crystal, space group, system, theory, remark, D(E) averaged from about 0.4 eV below to about 0.4 eV above EF [states/eV per atom]
trigonal Ta2Sn3S6Se4, "P3m1, no. 156", at 1 GPa, DFT-PBEsol, -, 0.273
trigonal Pd2AsTe3, "P-3m1, no. 164", -, TM, -, 0.412
orthorhombic CoIn2, "Fddd, no. 70", -1.5% axial strain in the [001] direction, DFT-r2SCAN, "doubtful: the average over energy may be far from the value at the Fermi level itself, and can even change the other way", 0.857
orthorhombic Ta4WMo3, "Pmmm, no. 47", -, r2SCAN-L, -, 0.810
orthorhombic NiSi, "Pmmn, no. 59", -, DFT-PBEsol, -, 0.281
monoclinic Ba3HfZr2Sb6, "C2/m, no. 12", -, r2SCAN+SOC, -, 0.232
C12H8N2Te4, P-1, at 2 GPa, MS1, -, 0.078
monoclinic BaSnCuSe3, "P2_1/m, no. 11", -, BEEF-vdW, -, 0.461